formula  symmetry  system  theory  remark  result
cleavage of SiH3CH3* into SiH2CH3* and H* on the (100) face of Co/Si-terminated CoSi predosed with 0.6 iPr-dad per square nanometre  -  1.56 nm² cell, iPr-dad: 1,4-diisopropyl-1,4-diazabutadiene  harmonic transition-state theory on RPBE//rev-vdW-DF2  an adsorbed state may be short-lived; it may split as it lands  decadic logarithm of the forward rate coefficient in s⁻¹ at 200 °C 10.0; decadic logarithm of the forward rate coefficient in s⁻¹ at 300 °C 10.6; decadic logarithm of the forward rate coefficient in s⁻¹ at 400 °C 11.0
OH-terminated α-cristobalite SiO2(101) bearing 4.9 single Si–OH groups per square nanometer  -  Cl atom (in Cl3HW; bonded to W; Cl-W 2.32 Å; one of 2 alike) of the adsorbed product of the step O-WCl4* + AlHMe2 → O-WHCl3* + AlMe2Cl (earlier: WCl5 binds at O-H and loses Cl as HCl), coverage 0.61 per nm²  r2SCAN+rVV10  the product may have lower forms  perpendicular height above the outermost heavy atom of the adsorbate-free substrate 1.2 Å
amorphous gallium zinc oxide with an atomic Ga:Zn ratio of 5:1  -  O atom (bonded to 3 Ga; 2.74 Å from the defect) at interstitial H (charge +1; as a hydroxyl; nearest metals Ga at 2.3 Å, Ga at 2.4 Å, Ga at 2.7 Å, Ga at 2.9 Å and Ga at 3.1 Å)  LAK on r2SCAN geometries  such values missed their lab check; a learned potential made the glass  nuclear quadrupole coupling constant C_Q of ¹⁷O 4.92 MHz
theta-Al2O3  C2/m  N on O's site next to a vacancy of Al, charge +4, at a 3-fold site of O, Cs symmetry, local vibrational mode: the 3rd highest of 3, mostly of atoms other than the defect's N  PBEsol at r2SCAN's lattice  its lab check passed, but had no case like this; the structure may be metastable in r2SCAN  vibrational wavenumber in the harmonic approximation using a cell with 100 sites and a single k point 1075 1/cm
amorphous In-Ga-Zn-O (In:Ga:Zn = 3:1:1)  -  In atom (with a share of the trapped electrons; neighbours O at 2.07, 2.24, 2.25 and 2.36 Å; nearest metal Zn at 2.56 Å; 3.49 Å from the defect) at interstitial H (charge -1; as a hydroxyl; nearest metals Zn at 2.6 Å, In at 2.9 Å, In at 2.9 Å, Ga at 3.0 Å and In at 3.1 Å)  LAK ΔSCF on r2SCAN geometries  not checked against measurements; a learned potential made the glass; it may ionize in a larger cell; metals trap two of the electrons, and in HSE06 such forms are almost never as stable as charge +1; without the cell's charged background, about 0.2 eV higher per unit of positive charge  In 3d BE shift vs. mean In BE of the defect-free film -0.62 eV
zinc-blende SiGe  F-43m  interstitial Cr, an ordered alloy, charge +1, spin 5/2, about Td symmetry, nucleus: Si with 4 Ge at 2.39 to 2.47 Å and 1 Cr at 2.51 Å, 2.51 Å from the atom with the most spin, mean of 4 alike  PBEsol on HSE06 geometries  the isotropic part lacks core polarization  isotropic HFCC of ²⁹Si 5.05 MHz; ²⁹Si anisotropic hyperfine parameter b (with A∥ = a + 2b) 0.82 MHz
abstraction reaction SiH2I2 + CF3 → SiHI2 + CHF3 in the gas phase  -  -  PW6B95-D3(BJ)//ωB97X-D3(BJ)  the same calculation in ωB97M-V missed its lab check on activation energies  activation enthalpy ΔH‡ at 298 K for the doublet pathway from isolated reactants 5.5 kJ/mol
ordered Mg0.25Zn0.75Se  P-43m  Sn-for-Se substitution, an ordered alloy  HSE06  a charge may not be stable  emission linewidth at 300 K for electron capture by the +1 charge state 0.39 eV
added Ta atom in a-Pd80Si20  -  relaxed from the largest voids, mean over sites  r²SCAN  a learned potential made the glass  Ta Bader charge at the local minimum 1.64 e; Bader volume of Ta at rest 12.7 Å^3; Ta magnetic moment at the energy minimum 0 μB; separation of the tantalum atom from its closest neighbor in the relaxed state 2.50 Å
clean AlN(10-10) surface  -  C atom (in C2H6N; bonded to 3 H and N; C-N 1.42 Å) of reacted W(NtBu)2(NMe2)2 (split into C10H24N3W (on Al and N) and C2H6N (on Al)), coverage 0.59 per nm²  r2SCAN ΔSCF on r2SCAN+rVV10 geometries  not checked against measurements; other products may be lower  C 1s XPS binding-energy shift relative to the C with 3 H neighbours and one N neighbour in gas-phase W(NtBu)2(NMe2)2 -0.33 eV; initial-state part of the C 1s shift (relative to C bonded to 3 H and N in gaseous W(NtBu)2(NMe2)2) 0.98 eV; final-state (screening) part of the C 1s shift (relative to C bonded to 3 H and N in gaseous W(NtBu)2(NMe2)2) -1.31 eV
Si on the Ir site at the coincidence interface between IrAl(110) and Ta-terminated TaN(0001) in the WC structure  -  one solute atom per 1.14 nm², matched at 9:16 surface cells, rotated by 5.9°, TaN strained by -0.4% and -4.2%  r²SCAN  not checked against measurements; an idealized interface, with no sites tried inside the TaN; the host has moments that may be an artifact; the conductor would break within itself first  ΔE_FS of a substitutional solute, bulk IrAl site to IrAl fracture surface (negative if bound) -2.13 eV
reaction Ru(PhEt)(chd)* → Ru(cyclo[CH2CHCHCHCHCH])(PhEt)* + H* on Ru(10-15) precovered with 5.9 O per nm²  -  1.69 nm² cell, PhEt: ethylbenzene, chd: 1,3-cyclohexadiene  RPBE//rev-vdW-DF2  a bond is so stretched that an adsorbate may be little more than its pieces; the layer rearranges into a higher form than its reference, and a lower one may exist; the search may have missed a lower arrangement of the layer; the reactant is unbound in this method, so this means little; the top lies below the separated reactants or products  energy barrier for the surface reaction from the adsorbed initial state -0.04 eV